{"compound": "Hf3SnO8", "space_group": "No. 115", "method": "SevenNet-0 (machine-learned potential)", "E_form [eV per atom]": -3.03}